Calculated properties

MgNi2Al in P4/mmm by vdW-DF-cx => lowest optical-branch frequency at the BZ center (negative for an imaginary mode) 169.5 cm⁻¹
BaCF in C2/m by DFT (r2SCAN) => calculated lowest direct bandgap 3.735 eV
YScCu2O4 in P-3m1 by PBEsol+U => calculated lowest direct bandgap 2.764 eV
Ir₇Cr in Fm3̄m, (111) plane strained biaxially by +3% by hybrid DFT (HSE06) => magnetization M 0.21 Bohr magnetons per atom
SnSc₂S₄ in Cmcm by DFT (PBEsol) => ΔH_f -1.52 eV/atom
PdPtCo₂ in P4/mmm, uniaxial strain ∥ [001]: +0.5% by SevenNet-l3i5 (machine-learned potential) => atomic volume 13.5 A^3/atom
RuCoTi₂Si₂ in R3m by LAK (remark: doubtful: it includes the strain energy of another functional's geometry) => ΔH_f -0.21 eV/atom
BaAl2ZrO6 in P21/c, at 2.5 GPa by PET-OMat-S (machine-learned potential) => atomic volume 13.7 A^3/atom
dimanganese nitride in Pnnm, (001) plane strained biaxially by -1% by DFT (r2SCAN) => atomic volume 9.9 A^3/atom
Rh8Ir in I4/mmm, at 4 GPa by BEEF-vdW => electronic density of states near the Fermi level (within about 0.2 eV) 1.261 states/eV per atom
CrRbSe₂ in R3̄m, lattice parameters set to CsCrSe₂ values by DFT (r2SCAN) => magnetization M 0.75 Bohr magnetons per atom
WNb₆ in R3̄ by TM => electronic density of states near the Fermi level (within about 0.2 eV) 1.224 states/eV per atom
TiSi3O8 in P2/m by optB88-vdW => conduction-band effective mass 1.12 mₑ
BiPbPO₆ in P312, lattice parameters set to BaBiPO₆ values by CAM-B3LYP => calculated lowest direct bandgap 5.827 eV
KInAs in C2/m, on the lattice of RbInAs by MACE-MPA-0 (machine-learned potential) => compression modulus 18 GPa
BaPbTe2 in P4/mmm by hybrid DFT (HSE06) => calculated lowest direct bandgap 1.711 eV
Ag₂Cs₄PAs in Amm2, (100) plane strained biaxially by -1.6% by DFT (PBEsol) => atomic volume 33.7 A^3/atom
Ni₄CaSrF₁₂ in C2/m, (001) plane strained biaxially by -1% by DFT (PBEsol) => magnetization M 0.44 Bohr magnetons per atom
Pt₅Cr in Pm, uniaxial strain ∥ [010]: +2.4% by optB86b-vdW => electronic density of states near the Fermi level (within about 0.4 eV) 1.236 states/eV per atom, largest on-site spin moment 2.586 μB
Al₃Y₂Si₂ in C2/m, (100) plane strained biaxially by -3.6% by hybrid DFT (HSE06) => calculated band gap 0.00 eV
Pt3AuAs8 in R-3 by DFT (r2SCAN) => electronic density of states near the Fermi level (within about 0.4 eV) 0.295 states/eV per atom
Ti₂ZrGeO₈ in Cm by DFT (r2SCAN) => atomic volume 11.9 A^3/atom
TiRuSi in Pnma, -1.5% biaxial strain in the (001) plane by CHGNet 0.3.0 (machine-learned potential) => energy relative to the unstrained structure 1.560 meV/atom, ⟨σ_∥⟩ (tension positive) -0.965 GPa
Ir₄FeMg₂Ge₃ in P4̄m2 by PET-OMat-S (machine-learned potential) => compression modulus 144 GPa